First-principles data

Q: What does HISS give for ordered Sr$_{0.5}$Ca$_{1.5}$YO$_3$ (space group Cm, No. 8)?
A: The cell volume per atom is 14.1 Å^3/atom.

Q: What does PBEsol give for a neutral C interstitial in CrSi (space group P4/nmm) (32-atom cell)?
A: The density of states within about 0.4 eV of the Fermi energy is 0.463 states/eV per atom.

Q: What does r2SCAN give for RhCo3 (space group P4/mmm)?
A: The theoretical energy band gap is 0.00 eV.

Q: What does r2SCAN give for PdLa$_2$N$_2$ (space group I4/mmm, No. 139)?
A: The crystal density is 7.660 g/cm^3, the mean nearest-neighbor separation is 2.224 Å and the avg. distance from Pd to its 2 NNs is 2.125 Å.

Task: estimate the LDA result for a sheet of MnTe2 (space group P-3m1) (1 layer).
Answer: density of states within about 0.2 eV of the Fermi energy 0.608 states/eV per atom, spin polarisation of the electronic states near the Fermi level -54.28 %, highest spin moment of any atom 2.433 Bohr magnetons, areal magnetocrystalline anisotropy energy density of the film (easy axis positive) -1.014 mJ/m² and atomic orbital magnetic moment (most magnetic element) 0.064 Bohr magnetons

Q: What does PBEsol give for Zr4PtCu (space group P4/mmm)?
A: The enthalpy of formation is -0.42 eV per atom.

Q: What does PBEsol give for $\mathrm{Sb_{Ge}}$ in Sc$_2$MgGeO$_6$ (space group R3, No. 146) (doped with 14.3% antimony)?
A: The theoretical largest gap near E$_F$ is 2.781 eV and the theoretical energy gap between occupied and unoccupied states is 0.280 eV.

Task: estimate the PBEsol result for InAlBP3 (space group Pmn21).
Answer: lowest optical phonon frequency at Γ (imaginary shown as negative) 57.51 cm-1